Simulation summary

Crystal & Space group & Case & Method & Remark & Result \\
\hline
SrCaO$_{2}$ & I4$_{1}$/amd & - & DFT (r2SCAN) & - & E$_{f}$ -3.10 eV/atom \\
LaPtI & P$\bar{3}$m1 & - & r2SCAN+D3(BJ) & - & hole eff. mass (directional harmonic avg.) 0.679 m_0 \\
Ga₃TeSeS & - & Al(Ga) center (next to 1 Ga, 1 S and 2 Te) in a sheet, dopant: Al, 5.56% & MVS & doubtful & electron affinity 3.47 eV \\
MgY$_{2}$Ag & Fm$\bar{3}$m & neutral Mg-on-Ag antisite defect, supercell of 32 atoms & DFT (r2SCAN) & - & average outward displacement of the defect's nearest neighbors 0.066 Å; greatest distance moved by any host atom 0.068 Å \\
AgCu$_{4}$ & C2/m & (001) surface plane, thickness t = 4.1 Å & MACE-MPA-0 (machine-learned potential) & - & specific surface energy 1.45 J/m2 \\
Ti$_{5}$NbRu$_{6}$ & Immm & - & r2SCAN-L & - & near-Fermi-level density of states (DOS, window half-width ≈ 0.4 eV) 0.476 states/eV per atom \\
MgZrPdZn & F-43m & (110) surface, 9.2 Å film & DFT (PBEsol) & - & work function 3.93 eV \\
Pt$_{6}$Cu$_{5}$Sb & Immm & (001) surface plane, thickness t = 17.8 Å & hybrid DFT (HSE06) & doubtful: it includes the strain energy of another functional's geometry & specific surface energy 1.89 J/m2 \\
TiNiGe2 & P4/nmm & - & DFT (r2SCAN) & - & near-Fermi-level density of states (DOS, window half-width ≈ 0.2 eV) 0.732 states/eV per atom \\
Ti$_{2}$Pd$_{3}$ & Cmcm & (110) surface plane, thickness t = 13.3 Å & DFT (PBEsol) & - & work function 3.99 eV \\
Cr$_{3}$N$_{2}$ & R$\bar{3}$c & (0001) surface plane, thickness t = 4.7 Å & DFT (r2SCAN) & - & work function 5.56 eV \\
Ag$_{2}$Al & P$\bar{6}$2m & neutral Al interstitial, 27-atom cell, Al-rich growth conditions & PET-OMAD-S (machine-learned potential) & - & formation enthalpy 3.10 eV \\